Relaxed structures from a DFT study of interstitial Mn in SiC (P63mc)

They can include metastable forms and reference structures, such as a clean host or a free molecule. Learned potentials proposed many of the starting structures, and made any amorphous part.

A periodic cell (C48MnSi48, charge +5, net moment 4 μB), relaxed in HSE06:
97
Lattice="0 0 10.0772 9.2335 5.3309 0 0 10.6619 0" pbc="T T T"
Si 0.005 5.342 0.006
Si 3.085 5.342 0.007
Si 6.163 5.346 0.006
Si 4.621 8.008 0.006
Si 6.162 10.675 0.007
Si 7.703 13.339 0.006
C 4.712 2.731 1.847
C 1.538 7.895 1.848
C 7.598 8.062 1.848
C 0.034 0.029 1.942
C 1.539 2.64 1.938
C 3.081 5.319 1.894
C 6.175 5.355 1.893
C 4.594 8.012 1.892
C 9.228 10.648 1.892
C 3.047 10.688 1.938
C 6.139 10.686 1.893
C 7.716 13.347 1.893
Si 3.252 1.888 2.39
Si 9.058 7.221 2.393
Si 1.541 9.58 2.392
Si 4.639 4.486 2.524
Si 3.096 7.084 2.524
Si 6.116 7.121 2.525
Si 7.673 9.817 2.524
Si 9.216 12.413 2.525
Si 6.195 12.45 2.524
Si 7.681 4.445 2.552
Si 1.539 4.471 2.551
Si 4.633 9.774 2.551
Mn 1.539 0.898 3.449
C 0.032 1.769 4.39
C 3.041 1.766 4.393
C 4.604 4.448 4.41
C 7.667 4.437 4.429
C 1.536 4.482 4.429
C 3.078 7.129 4.413
C 6.16 7.108 4.413
C 1.539 9.82 4.391
C 4.641 9.767 4.429
C 7.704 9.779 4.413
C 6.144 12.44 4.41
C 9.227 12.458 4.413
Si 4.649 2.695 5.054
Si 1.533 2.786 5.127
Si 6.137 5.339 5.059
Si 9.135 5.285 5.127
Si 3.082 5.353 5.058
Si 1.534 7.961 5.055
Si 4.62 7.99 5.058
Si 7.652 8.026 5.055
Si 3.171 10.612 5.127
Si 6.168 10.67 5.058
Si 9.22 10.684 5.058
Si 7.682 13.323 5.058
C 4.606 2.669 6.926
C 3.082 5.341 6.934
C 6.154 5.343 6.933
C 1.539 8.016 6.926
C 4.616 8.002 6.933
C 7.703 8.001 6.927
C 6.158 10.675 6.934
C 9.23 10.673 6.934
C 7.696 13.334 6.933
C 1.537 2.678 6.959
C 9.23 5.339 6.959
C 3.08 10.668 6.959
Si 1.535 0.897 7.566
Si 3.079 3.573 7.579
Si 6.156 3.566 7.558
Si 1.532 6.219 7.559
Si 4.61 6.227 7.578
Si 7.677 6.229 7.578
Si 3.078 8.879 7.577
Si 6.142 8.896 7.558
Si 9.219 8.904 7.578
Si 4.624 11.557 7.578
Si 7.687 11.558 7.578
Si 9.223 14.212 7.578
C 6.17 3.572 9.438
C 1.539 6.213 9.44
C 6.141 8.903 9.441
C 1.541 0.899 9.451
C -0.001 3.559 9.469
C 3.08 3.559 9.469
C 4.617 6.228 9.463
C 7.699 6.233 9.47
C 0.005 8.897 9.469
C 3.073 8.896 9.468
C 4.614 11.564 9.469
C 7.694 11.561 9.463
Si 4.65 2.693 10.039
Si 1.546 7.976 10.039
Si 7.672 8.025 10.039
Si 0.017 0.019 10.059
Si 1.543 2.666 10.057
Si 3.073 10.679 10.057

A periodic cell (C48MnSi48, charge +4, net moment 1 μB), relaxed in HSE06:
97
Lattice="0 0 10.0772 9.2335 5.3309 0 0 10.6619 0" pbc="T T T"
Si 0.003 5.34 0.006
Si 3.084 5.341 0.006
Si 6.163 5.346 0.006
Si 4.619 8.008 0.006
Si 6.159 10.675 0.006
Si 7.703 13.34 0.006
C 4.711 2.73 1.847
C 0.042 0.034 1.943
C 1.534 2.644 1.936
C 3.081 5.318 1.894
C 6.177 5.354 1.894
C 1.536 7.896 1.852
C 4.594 8.011 1.893
C 7.598 8.059 1.852
C 9.227 10.649 1.893
C 3.048 10.682 1.936
C 6.138 10.686 1.893
C 7.716 13.349 1.894
Si 3.254 1.889 2.405
Si 9.055 7.232 2.439
Si 1.548 9.572 2.439
Si 4.64 4.485 2.526
Si 3.094 7.082 2.527
Si 6.116 7.121 2.527
Si 7.671 9.816 2.527
Si 9.215 12.413 2.527
Si 6.195 12.453 2.526
Si 1.536 4.466 2.551
Si 7.692 4.451 2.554
Si 4.627 9.775 2.551
Mn 1.579 0.923 3.332
C 0.015 1.77 4.404
C 3.051 1.772 4.399
C 4.607 4.448 4.413
C 7.675 4.442 4.431
C 1.536 4.474 4.43
C 3.076 7.123 4.415
C 6.157 7.112 4.415
C 1.531 9.805 4.404
C 4.633 9.771 4.429
C 7.697 9.78 4.415
C 6.146 12.443 4.413
C 9.229 12.454 4.415
Si 4.635 2.687 5.048
Si 1.535 7.981 5.049
Si 7.67 8.016 5.05
Si 1.522 2.759 5.109
Si 3.08 5.35 5.055
Si 6.142 5.339 5.056
Si 9.166 5.302 5.104
Si 4.618 7.991 5.055
Si 3.141 10.617 5.109
Si 6.164 10.67 5.055
Si 9.22 10.681 5.056
Si 7.685 13.327 5.055
C 4.608 2.67 6.925
C 3.082 5.339 6.933
C 6.155 5.344 6.933
C 1.538 8.014 6.928
C 4.614 8.002 6.933
C 7.701 8.002 6.928
C 6.157 10.675 6.933
C 9.23 10.671 6.934
C 7.697 13.334 6.933
C 1.537 2.676 6.953
C 9.23 5.338 6.954
C 3.078 10.669 6.953
Si 1.531 0.894 7.569
Si 3.076 3.57 7.576
Si 6.155 3.565 7.558
Si 1.532 6.221 7.558
Si 4.61 6.226 7.576
Si 7.682 6.227 7.577
Si 3.076 8.881 7.576
Si 6.144 8.894 7.558
Si 9.22 8.901 7.577
Si 4.62 11.556 7.575
Si 7.687 11.558 7.576
Si 9.224 14.217 7.577
C 6.169 3.571 9.439
C 1.539 6.214 9.442
C 6.142 8.902 9.442
C 1.541 0.899 9.457
C 0 3.558 9.468
C 3.079 3.559 9.467
C 4.617 6.228 9.463
C 7.701 6.232 9.471
C 0.005 8.898 9.471
C 3.073 8.897 9.468
C 4.613 11.563 9.466
C 7.694 11.56 9.463
Si 4.647 2.692 10.04
Si 1.544 7.979 10.045
Si 7.674 8.023 10.045
Si 0.018 0.019 10.074
Si 1.542 2.666 10.068
Si 3.072 10.678 10.068

A periodic cell (C48MnSi48, charge +4, net moment 3 μB), relaxed in HSE06 with forces of up to 0.25 eV/Å left:
97
Lattice="0 0 10.0772 9.2335 5.3309 0 0 10.6619 0" pbc="T T T"
Si -0.001 5.34 0.001
Si 3.08 5.341 -0.001
Si 6.155 5.343 -0.001
Si 4.616 8.005 0.001
Si 6.157 10.674 -0.001
Si 7.697 13.335 -0.001
C 0.034 0.03 1.943
C 1.536 2.634 1.942
C 4.708 2.728 1.85
C 3.081 5.316 1.894
C 6.176 5.355 1.893
C 1.538 7.896 1.853
C 4.592 8.014 1.894
C 7.598 8.061 1.853
C 9.229 10.646 1.894
C 3.041 10.69 1.942
C 6.137 10.688 1.893
C 7.716 13.348 1.894
Si 3.249 1.886 2.398
Si 9.053 7.217 2.403
Si 1.535 9.578 2.403
Si 7.679 4.443 2.55
Si 1.538 4.467 2.549
Si 4.639 4.486 2.522
Si 3.096 7.08 2.523
Si 6.111 7.119 2.523
Si 4.629 9.776 2.549
Si 7.67 9.818 2.523
Si 9.212 12.409 2.523
Si 6.195 12.451 2.521
Mn 1.542 0.901 3.443
C 0.028 1.77 4.391
C 3.045 1.768 4.396
C 4.605 4.45 4.411
C 7.671 4.439 4.429
C 1.537 4.477 4.428
C 3.079 7.13 4.414
C 6.159 7.111 4.415
C 1.538 9.817 4.392
C 4.637 9.77 4.428
C 7.705 9.779 4.415
C 6.146 12.44 4.411
C 9.229 12.456 4.415
Si 4.655 2.698 5.056
Si 1.535 2.78 5.126
Si 6.14 5.341 5.058
Si 9.14 5.287 5.127
Si 3.082 5.353 5.058
Si 1.536 7.958 5.06
Si 4.621 7.995 5.06
Si 7.65 8.029 5.06
Si 3.166 10.617 5.125
Si 6.168 10.67 5.058
Si 9.225 10.681 5.061
Si 7.686 13.324 5.058
C 4.606 2.669 6.925
C 3.08 5.342 6.932
C 6.152 5.342 6.933
C 1.537 8.019 6.929
C 4.615 8.001 6.935
C 7.705 7.998 6.929
C 6.158 10.673 6.932
C 9.228 10.672 6.936
C 7.693 13.333 6.932
C 1.538 2.676 6.96
C 9.232 5.34 6.959
C 3.079 10.671 6.959
Si 1.539 0.898 7.57
Si 3.088 3.576 7.574
Si 6.164 3.568 7.556
Si 1.539 6.219 7.555
Si 4.616 6.228 7.574
Si 7.679 6.229 7.575
Si 3.084 8.881 7.576
Si 6.147 8.899 7.555
Si 9.225 8.906 7.576
Si 4.633 11.562 7.574
Si 7.693 11.56 7.574
Si 9.225 14.212 7.575
C 6.173 3.573 9.442
C 1.54 6.213 9.441
C 6.143 8.904 9.441
C 1.542 0.899 9.459
C 0 3.558 9.472
C 3.082 3.559 9.469
C 4.618 6.231 9.464
C 7.7 6.235 9.471
C 0.008 8.896 9.471
C 3.073 8.897 9.472
C 4.615 11.566 9.469
C 7.697 11.56 9.465
Si 4.646 2.692 10.034
Si 1.54 7.973 10.036
Si 7.666 8.023 10.036
Si 0.008 0.015 10.054
Si 1.541 2.668 10.055
Si 3.072 10.677 10.055

A periodic cell (C48MnSi48, charge +3, net moment 4 μB), relaxed in HSE06 with forces of up to 0.11 eV/Å left:
97
Lattice="0 0 10.0772 9.2335 5.3309 0 0 10.6619 0" pbc="T T T"
C 4.707 2.717 1.844
C 1.535 7.902 1.845
C 7.61 8.04 1.845
C 1.536 2.63 1.926
C 3.075 5.31 1.89
C 6.159 5.344 1.884
C 9.213 5.319 1.868
C 4.593 8 1.887
C 9.226 10.638 1.887
C 3.047 10.677 1.924
C 6.137 10.67 1.889
C 7.708 13.323 1.884
Si 3.242 1.871 2.398
Si 9.07 7.159 2.378
Si 1.503 9.608 2.378
Si 1.533 4.449 2.537
Si 7.67 4.428 2.517
Si 4.631 4.473 2.52
Si 3.086 7.079 2.516
Si 6.116 7.109 2.516
Si 4.62 9.764 2.536
Si 7.673 9.795 2.517
Si 6.189 12.436 2.52
Si 9.215 12.404 2.516
Mn 1.56 0.902 3.527
C 0.012 1.763 4.397
C 3.123 1.803 4.425
C 4.615 4.449 4.41
C 7.669 4.428 4.41
C 1.541 4.474 4.422
C 0.001 7.116 4.408
C 3.08 7.124 4.409
C 6.163 7.105 4.408
C 1.534 9.792 4.396
C 4.646 9.76 4.422
C 7.709 9.768 4.409
C 6.161 12.433 4.41
Si 6.142 5.335 5.047
Si 7.666 8.01 5.05
Si 7.692 13.313 5.047
Si 4.661 2.691 5.061
Si 1.557 2.777 5.124
Si 3.089 5.347 5.051
Si 9.133 5.273 5.122
Si 1.536 7.965 5.05
Si 4.624 7.985 5.051
Si 3.184 10.621 5.123
Si 6.175 10.664 5.051
Si 9.228 10.674 5.051
C 4.622 2.668 6.937
C 3.082 5.331 6.93
C 6.154 5.334 6.924
C 1.541 8.003 6.922
C 4.616 7.993 6.929
C 7.702 7.994 6.922
C 6.158 10.664 6.929
C 9.231 10.662 6.929
C 7.697 13.324 6.924
C 1.541 2.67 6.957
C 9.228 5.327 6.954
C 3.083 10.661 6.956
Si 1.539 0.887 7.562
Si 3.092 3.564 7.574
Si 6.169 3.561 7.555
Si 1.54 6.21 7.551
Si 4.618 6.219 7.565
Si 7.677 6.224 7.565
Si 3.084 8.873 7.57
Si 6.149 8.89 7.551
Si 9.226 8.895 7.57
Si 4.633 11.557 7.573
Si 7.695 11.55 7.565
Si 9.229 14.197 7.566
C 1.53 0.882 9.448
C 6.173 3.564 9.44
C 1.537 6.201 9.438
C 6.139 8.892 9.438
C 3.079 3.548 9.467
C 4.612 6.218 9.457
C 7.686 6.225 9.45
C 0.001 8.874 9.45
C 3.072 8.884 9.463
C 9.23 8.879 9.464
C 7.692 11.546 9.457
C 4.612 11.553 9.467
Si 4.644 2.681 10.033
Si 9.218 5.322 10.035
Si 1.535 7.965 10.031
Si 7.665 8.008 10.031
Si 1.535 2.651 10.054
Si 3.076 5.328 10.074
Si 6.15 5.334 10.069
Si 4.612 7.993 10.071
Si 3.065 10.665 10.054
Si 6.152 10.661 10.074
Si 9.229 10.658 10.072
Si 7.695 13.32 10.069

A periodic cell (C48MnSi48, charge +2, net moment 5 μB), relaxed in HSE06 with forces of up to 0.31 eV/Å left:
97
Lattice="0 0 10.0772 9.2335 5.3309 0 0 10.6619 0" pbc="T T T"
C 1.546 2.652 1.887
C 0.002 5.309 1.889
C 3.089 5.309 1.889
C 6.173 5.336 1.888
C 1.546 7.9 1.851
C 4.608 7.992 1.889
C 7.624 8.034 1.851
C 0.01 10.656 1.888
C 3.081 10.657 1.887
C 6.153 10.667 1.889
C 7.717 13.323 1.889
C 4.702 13.365 1.851
Si 9.109 7.174 2.4
Si 1.544 9.616 2.4
Si 3.215 12.506 2.398
Si 1.545 4.441 2.521
Si 4.639 4.46 2.522
Si 3.097 7.074 2.522
Si 6.131 7.103 2.522
Si 4.629 9.763 2.521
Si 7.684 9.791 2.522
Si 6.192 12.433 2.522
Si 9.226 12.404 2.522
Si 7.693 15.093 2.521
Mn 1.548 11.544 3.636
C 4.623 4.438 4.413
C 1.546 4.468 4.416
C 0.005 7.098 4.413
C 3.087 7.1 4.414
C 6.159 7.1 4.413
C 9.195 7.126 4.431
C 1.545 9.714 4.431
C 4.652 9.75 4.416
C 7.702 9.768 4.414
C 6.165 12.43 4.413
C 3.131 12.458 4.433
C 7.673 15.081 4.416
Si 3.097 5.334 5.046
Si 6.149 5.33 5.045
Si 4.626 7.974 5.046
Si 6.178 10.661 5.045
Si 9.229 10.664 5.046
Si 7.701 13.305 5.046
Si 1.547 2.775 5.127
Si 1.546 7.948 5.056
Si 7.666 8.009 5.056
Si 3.187 10.597 5.127
Si 4.661 13.342 5.057
Si 9.14 15.927 5.127
C 0.004 5.322 6.928
C 3.089 5.323 6.928
C 6.162 5.328 6.927
C 1.547 7.982 6.934
C 4.622 7.987 6.928
C 7.697 7.992 6.934
C 6.164 10.659 6.927
C 4.631 13.324 6.934
C 7.704 13.318 6.927
C 1.547 2.667 6.964
C 0 10.65 6.964
C 3.094 10.651 6.964
Si 3.102 3.558 7.573
Si 1.547 6.2 7.558
Si 4.625 6.213 7.565
Si 7.686 6.22 7.572
Si 0.007 8.859 7.572
Si 3.088 8.86 7.572
Si 6.154 8.884 7.557
Si 9.227 8.888 7.572
Si 1.548 11.544 7.567
Si 7.703 11.544 7.565
Si 4.643 11.552 7.572
Si 6.175 14.216 7.558
C 1.548 6.192 9.444
C 6.146 8.89 9.444
C 6.183 14.22 9.445
C 0.001 3.546 9.459
C 3.093 3.546 9.459
C 4.625 6.214 9.457
C 7.701 6.22 9.458
C 0.014 8.873 9.459
C 3.082 8.873 9.459
C 1.547 11.544 9.454
C 7.704 11.544 9.457
C 4.628 11.551 9.459
Si 1.547 7.96 10.041
Si 7.676 8.005 10.041
Si 4.651 13.336 10.041
Si 1.546 2.661 10.055
Si 0.004 5.322 10.076
Si 3.09 5.321 10.076
Si 6.163 5.329 10.075
Si 4.621 7.988 10.076
Si 0.005 10.654 10.056
Si 3.088 10.654 10.055
Si 6.163 10.66 10.076
Si 7.707 13.319 10.075

A periodic cell (C48MnSi48, charge +3, net moment 2 μB), relaxed in DD-RSH-CAM:
97
Lattice="0 0 10.0772 9.2335 5.3309 0 0 10.6619 0" pbc="T T T"
C 1.544 7.873 1.847
C 7.599 8.045 1.847
C 4.721 13.376 1.842
C 1.54 2.628 1.934
C 0 5.3 1.893
C 3.09 5.3 1.892
C 6.184 5.339 1.893
C 4.6 7.995 1.892
C 0.048 10.678 1.941
C 3.055 10.665 1.934
C 6.145 10.672 1.892
C 7.725 13.331 1.893
Si 9.055 7.217 2.429
Si 1.554 9.547 2.429
Si 3.264 12.536 2.403
Si 1.543 4.447 2.549
Si 4.647 4.467 2.525
Si 3.1 7.061 2.526
Si 6.119 7.103 2.526
Si 4.633 9.758 2.549
Si 7.675 9.799 2.526
Si 6.201 12.436 2.525
Si 9.221 12.393 2.526
Si 7.696 15.094 2.552
Mn 1.578 11.563 3.326
C 0.026 1.754 4.399
C 4.615 4.431 4.413
C 1.546 4.46 4.43
C 0.005 7.108 4.416
C 3.085 7.109 4.416
C 6.168 7.095 4.416
C 1.542 9.791 4.399
C 4.645 9.754 4.43
C 7.709 9.763 4.416
C 3.057 12.416 4.394
C 6.154 12.426 4.413
C 7.682 15.086 4.431
Si 4.642 13.331 5.05
Si 1.537 2.746 5.11
Si -0.001 5.336 5.058
Si 3.092 5.335 5.057
Si 6.151 5.323 5.057
Si 1.546 7.969 5.051
Si 4.63 7.976 5.057
Si 7.684 7.999 5.051
Si 3.156 10.603 5.11
Si 6.176 10.655 5.057
Si 7.695 13.31 5.057
Si 9.173 15.946 5.105
C 0.003 5.323 6.935
C 3.089 5.323 6.934
C 6.161 5.326 6.935
C 1.546 7.998 6.929
C 4.622 7.986 6.935
C 7.709 7.984 6.929
C 6.165 10.658 6.934
C 4.615 13.315 6.926
C 7.703 13.317 6.935
C 1.545 2.66 6.953
C 0.004 10.653 6.953
C 3.086 10.652 6.953
Si 0.001 3.555 7.573
Si 3.091 3.555 7.571
Si 1.547 6.204 7.553
Si 4.625 6.212 7.571
Si 7.694 6.212 7.572
Si 0.003 8.871 7.572
Si 3.09 8.868 7.573
Si 6.157 8.882 7.553
Si 1.545 11.542 7.564
Si 4.635 11.544 7.571
Si 7.702 11.544 7.571
Si 6.17 14.212 7.552
C 1.548 6.197 9.442
C 6.151 8.887 9.442
C 6.179 14.218 9.44
C 0.008 3.543 9.469
C 3.088 3.544 9.467
C 4.626 6.213 9.464
C 7.708 6.216 9.471
C 0.014 8.882 9.471
C 3.082 8.88 9.47
C 1.55 11.545 9.455
C 4.623 11.547 9.467
C 7.704 11.545 9.464
Si 1.546 7.96 10.035
Si 7.676 8.004 10.035
Si 4.651 13.336 10.03
Si 1.547 2.649 10.06
Si 0.006 5.323 10.076
Si 3.087 5.323 10.075
Si 6.165 5.326 10.075
Si 4.623 7.989 10.076
Si 0.021 10.663 10.065
Si 3.077 10.66 10.06
Si 6.163 10.657 10.075
Si 7.705 13.321 10.076

A periodic cell (C48MnSi48, charge +3, net moment 4 μB), relaxed in DD-RSH-CAM with forces of up to 0.19 eV/Å left:
97
Lattice="0 0 10.0772 9.2335 5.3309 0 0 10.6619 0" pbc="T T T"
Si 6.167 5.328 0.001
Si 7.707 13.321 0.001
C 1.548 7.871 1.846
C 7.599 8.05 1.846
C 4.714 13.372 1.845
C 1.544 2.652 1.896
C 0.005 5.304 1.891
C 3.096 5.305 1.889
C 6.188 5.336 1.895
C 4.606 7.995 1.891
C 3.083 10.653 1.891
C 6.153 10.674 1.889
C 7.725 13.334 1.895
C 0.053 10.682 1.951
Si 9.066 7.232 2.413
Si 1.575 9.552 2.41
Si 3.244 12.521 2.383
Si 1.551 4.448 2.531
Si 4.646 4.463 2.521
Si 3.106 7.062 2.523
Si 6.121 7.102 2.525
Si 4.638 9.763 2.53
Si 7.678 9.805 2.523
Si 6.198 12.437 2.521
Si 9.221 12.395 2.525
Si 7.698 15.095 2.553
Mn 1.532 11.537 3.46
C 4.611 4.427 4.411
C 1.542 4.461 4.42
C 0.001 7.103 4.415
C 3.087 7.101 4.414
C 6.16 7.094 4.416
C 9.217 7.121 4.418
C 1.552 9.742 4.416
C 4.644 9.751 4.419
C 7.702 9.77 4.414
C 3.053 12.413 4.397
C 6.149 12.425 4.411
C 7.674 15.082 4.431
Si 1.525 2.765 5.127
Si 3.088 5.333 5.052
Si 6.147 5.324 5.056
Si 1.546 7.949 5.058
Si 4.628 7.975 5.052
Si 7.665 8.011 5.059
Si 3.169 10.585 5.127
Si 6.172 10.654 5.051
Si 9.23 10.665 5.052
Si 4.649 13.335 5.053
Si 7.693 13.307 5.055
Si 9.15 15.936 5.125
C 0.002 5.323 6.931
C 3.091 5.323 6.929
C 6.162 5.327 6.933
C 1.545 7.987 6.934
C 4.62 7.985 6.93
C 7.698 7.99 6.935
C 6.165 10.66 6.929
C 4.617 13.317 6.924
C 7.704 13.318 6.933
C 1.544 2.664 6.963
C 3.089 10.65 6.963
C 0.004 10.653 6.962
Si 3.096 3.558 7.57
Si 1.547 6.199 7.554
Si 4.626 6.212 7.57
Si 7.691 6.218 7.577
Si 0.006 8.866 7.577
Si 3.089 8.859 7.574
Si 6.152 8.885 7.554
Si 9.227 8.89 7.574
Si 1.548 11.544 7.569
Si 4.64 11.546 7.57
Si 7.703 11.544 7.57
Si 6.174 14.215 7.554
C 1.549 6.191 9.44
C 6.146 8.891 9.44
C 6.184 14.221 9.441
C 0.002 3.546 9.464
C 3.095 3.548 9.46
C 4.63 6.214 9.461
C 7.711 6.22 9.475
C 0.018 8.881 9.475
C 3.082 8.872 9.463
C 1.557 11.548 9.458
C 7.707 11.547 9.461
C 4.631 11.552 9.459
Si 1.55 7.953 10.034
Si 7.672 8.011 10.035
Si 4.655 13.338 10.029
Si 1.549 2.664 10.052
Si 0.006 5.323 10.076
Si 3.092 5.324 10.074
Si 4.623 7.988 10.076
Si 0.027 10.666 10.063
Si 3.094 10.653 10.051
Si 6.167 10.661 10.074

A periodic cell (C48MnSi48, charge +2, net moment 1 μB), relaxed in DD-RSH-CAM:
97
Lattice="0 0 10.0772 9.2335 5.3309 0 0 10.6619 0" pbc="T T T"
Si 0.006 5.322 0
Si 3.088 5.322 0
Si 6.165 5.327 0
Si 4.622 7.989 0
Si 6.162 10.658 0
Si 7.705 13.32 0
C 1.545 2.64 1.922
C 0.002 5.305 1.893
C 3.09 5.305 1.893
C 6.178 5.337 1.893
C 1.545 7.888 1.853
C 4.604 7.994 1.893
C 7.614 8.04 1.853
C 0.023 10.664 1.922
C 3.069 10.663 1.923
C 6.149 10.669 1.893
C 7.721 13.326 1.893
C 4.712 13.371 1.852
Si 9.073 7.196 2.441
Si 1.544 9.574 2.441
Si 3.251 12.528 2.44
Si 1.545 4.441 2.542
Si 4.644 4.464 2.526
Si 3.098 7.068 2.526
Si 6.125 7.104 2.526
Si 4.628 9.762 2.542
Si 7.679 9.795 2.526
Si 6.197 12.435 2.526
Si 9.224 12.398 2.526
Si 7.695 15.094 2.542
Mn 1.546 11.544 3.279
C 0.013 1.766 4.417
C 4.62 4.433 4.416
C 1.546 4.453 4.427
C 0.007 7.105 4.417
C 3.085 7.106 4.417
C 6.166 7.098 4.417
C 1.546 9.774 4.417
C 4.639 9.757 4.427
C 7.705 9.764 4.417
C 3.078 12.428 4.419
C 6.158 12.429 4.416
C 7.686 15.088 4.427
Si 1.546 7.978 5.048
Si 7.692 7.995 5.048
Si 4.634 13.326 5.049
Si 1.547 2.721 5.095
Si 0.002 5.331 5.053
Si 3.091 5.332 5.052
Si 6.154 5.325 5.052
Si 4.628 7.981 5.052
Si 3.14 10.623 5.095
Si 6.173 10.656 5.052
Si 7.698 13.312 5.052
Si 9.186 15.954 5.095
C 0.005 5.323 6.934
C 3.089 5.323 6.933
C 6.163 5.327 6.933
C 1.547 7.994 6.93
C 4.622 7.987 6.933
C 7.706 7.987 6.93
C 6.164 10.658 6.933
C 4.621 13.318 6.931
C 7.705 13.318 6.933
C 1.547 2.662 6.952
C 0.005 10.653 6.952
C 3.088 10.653 6.952
Si 0.004 3.552 7.57
Si 3.091 3.552 7.57
Si 1.548 6.205 7.554
Si 4.625 6.213 7.567
Si 7.696 6.214 7.57
Si 0.006 8.872 7.57
Si 3.089 8.872 7.57
Si 6.158 8.882 7.554
Si 1.548 11.544 7.567
Si 4.632 11.545 7.57
Si 7.703 11.543 7.567
Si 6.17 14.212 7.554
C 1.548 6.197 9.444
C 6.151 8.886 9.444
C 6.178 14.217 9.444
C 0.007 3.544 9.466
C 3.088 3.544 9.466
C 4.626 6.213 9.462
C 7.706 6.216 9.466
C 0.013 8.879 9.466
C 3.083 8.879 9.466
C 1.548 11.544 9.46
C 4.623 11.547 9.466
C 7.704 11.544 9.462
Si 1.547 7.964 10.041
Si 7.68 8.003 10.041
Si 4.647 13.334 10.041
Si 1.547 2.651 10.072
Si 0.015 10.659 10.072
Si 3.079 10.659 10.072

A periodic cell (C48MnSi48, charge +1), relaxed in DD-RSH-CAM:
97
Lattice="0 0 10.0772 9.2335 5.3309 0 0 10.6619 0" pbc="T T T"
Si 1.531 2.652 0.021
Si 3.072 5.321 0.014
Si 6.151 5.328 0.014
Si 4.605 7.99 0.014
Si 3.064 10.659 0.021
Si 6.146 10.659 0.014
Si 9.224 10.652 0.014
Si 7.691 13.321 0.014
Si 9.232 15.99 0.02
C 1.53 2.652 1.929
C 3.075 5.309 1.906
C 6.159 5.336 1.906
C 1.53 7.9 1.869
C 4.593 7.992 1.905
C 7.608 8.034 1.869
C 9.219 10.639 1.906
C 3.063 10.658 1.929
C 6.136 10.667 1.906
C 7.702 13.325 1.906
C 4.686 13.365 1.868
C 9.232 15.99 1.928
Si 4.627 4.46 2.538
Si 3.079 7.072 2.538
Si 6.115 7.104 2.538
Si 9.073 7.188 2.487
Si 1.53 9.592 2.487
Si 7.666 9.79 2.538
Si 6.177 12.436 2.538
Si 9.212 12.403 2.538
Si 3.22 12.519 2.489
Si 1.529 4.435 2.55
Si 4.606 9.766 2.55
Si 7.687 15.098 2.55
Mn 1.53 11.544 3.247
C 1.531 4.447 4.438
C 4.609 4.436 4.43
C 3.069 7.101 4.431
C 6.147 7.102 4.431
C 9.207 7.112 4.442
C 1.531 9.745 4.442
C 4.618 9.761 4.438
C 7.685 9.766 4.43
C 3.088 12.443 4.444
C 6.147 12.433 4.43
C 9.226 12.431 4.431
C 7.677 15.092 4.438
Si 1.532 2.697 5.086
Si 3.075 5.327 5.06
Si 6.144 5.327 5.06
Si 1.531 7.981 5.062
Si 4.609 7.985 5.061
Si 7.679 7.994 5.062
Si 3.104 10.636 5.086
Si 6.152 10.658 5.061
Si 9.221 10.657 5.061
Si 4.617 13.325 5.063
Si 7.687 13.316 5.061
Si 9.193 15.967 5.085
C 3.074 5.322 6.945
C 6.149 5.328 6.945
C 1.532 7.987 6.947
C 4.605 7.988 6.945
C 7.685 7.991 6.947
C 6.148 10.659 6.945
C 9.223 10.652 6.945
C 4.612 13.322 6.948
C 7.691 13.319 6.945
C 1.531 2.659 6.957
C 3.071 10.655 6.957
C 9.226 15.986 6.956
Si 3.074 3.549 7.58
Si 1.532 6.204 7.569
Si 4.61 6.213 7.578
Si 7.685 6.215 7.58
Si 3.071 8.875 7.58
Si 6.141 8.883 7.569
Si 9.224 8.88 7.58
Si 1.533 11.544 7.581
Si 4.613 11.546 7.58
Si 7.688 11.544 7.578
Si 6.157 14.214 7.569
Si 9.227 14.206 7.58
C 3.072 3.545 9.476
C 1.532 6.198 9.459
C 4.611 6.213 9.473
C 7.691 6.216 9.475
C 3.068 8.88 9.476
C 6.136 8.886 9.459
C 9.226 8.876 9.476
C 1.533 11.544 9.476
C 4.608 11.547 9.476
C 7.688 11.544 9.473
C 6.162 14.217 9.459
C 9.23 14.211 9.475
Si 1.531 7.968 10.061
Si 7.668 8.001 10.061
Si 4.628 13.332 10.061
